Q: What does transition-state theory on HSE06-D3(BJ)//r2SCAN+rVV10 give for the reaction SiH3Cl(g) → SiH3* + Cl* (dissociative adsorption) at the two atoms of one dimer (bare Ge and bare Ge) on Ge(001)-(2×1):H surface, apart from the reacting sites (slab model with a 2.56 nm² lateral cell) (remark: r2SCAN+rVV10 missed its lab check on barriers)?
A: The log10 of the gas-surface reaction rate in s⁻¹ per free site at a reactant gas pressure of 1 Torr and 300 °C is 2.2, the log10 of the gas-surface reaction rate in s⁻¹ per free site at a reactant gas pressure of 1 Torr and 400 °C is 2.2, the log10 of the gas-surface reaction rate in s⁻¹ per free site at a reactant gas pressure of 1 Torr and 500 °C is 2.2, the log₁₀ of the first-order rate constant for reaction from the adsorbed state, in s⁻¹, at 300 °C is 8.6, the log₁₀ of the first-order rate constant for reaction from the adsorbed state, in s⁻¹, at 400 °C is 9.0 and the log₁₀ of the first-order rate constant for reaction from the adsorbed state, in s⁻¹, at 500 °C is 9.4.

Task: estimate the r2SCAN+rVV10 result for the reaction Al* + 3 F* + 2 HI(g) → Al vacancy + AlFI2(g) + 2 HF(g) at a top Al atom (originally bonded to 2 O and 2 F) on a-Al2O3 with 7.2 F/nm² (periodic surface cell, 1.11 nm² in area) (remark: this method missed its lab check on which materials etch; one patch of a glass that a learned potential made; the surface is metastable, as it has a lower form).
Answer: overall ΔE per removed atom 3.96 eV